* Ga₄Pd₂RhLa (space group R-3m): r²SCAN lanthanum 5d density of states at the Fermi energy per eV per lanthanum atom 0.54, lanthanum 4f density of states at the Fermi energy per eV per lanthanum atom 0.11, rhodium 4d density of states at the Fermi energy per eV per rhodium atom 0.38, palladium 4d density of states at the Fermi energy per eV per palladium atom 0.18, gallium 4s density of states at the Fermi energy per eV per gallium atom 0.047, gallium 4p density of states at the Fermi energy per eV per gallium atom 0.23
* Ga₃Zn₄La₂Si (space group P-4m2): r²SCAN lanthanum 5d density of states at the Fermi energy per eV per lanthanum atom 0.46, lanthanum 4f density of states at the Fermi energy per eV per lanthanum atom 0.12, zinc 3d density of states at the Fermi energy per eV per zinc atom 0.013, gallium 4s density of states at the Fermi energy per eV per gallium atom 0.035, gallium 4p density of states at the Fermi energy per eV per gallium atom 0.33, silicon 3p density of states at the Fermi energy per eV per silicon atom 0.25